Compound; Symmetry; System; Theory; Remark; Result
Fm3̄m TaC(100) deposited on R3m Ga₃PO₇(112̄0); -; -; r2SCAN+rVV10; -; interface dipole -0.93 eV
rhombohedral LaAlO3; R-3c; Hf on Al's site next to Hf on Al's site; r²SCAN; the host may rearrange around Hf_Al–Hf_Al(0); metastable (1+/0) CTL above the VBM 3.82 eV
triclinic K₂Mg(H₂P₂O₇)₂·2H₂O; #2; evaluated at temperature T = 300 K; r²SCAN; -; upper cut-off frequency enclosing 90% of the integrated spectral thermal conductivity κ(ω) 217 cm^-1
tetragonal InAu₂Pd₅; #139; -; r²SCAN; -; "main component V_zz of the EFG tensor at Au 0.74 ×10²¹ V/m²; EFG asymmetry (Au) 0.00; absolute value of the nuclear quadrupole coupling constant of gold 9.83 MHz; highest NQR transition frequency for Au 4.92 MHz"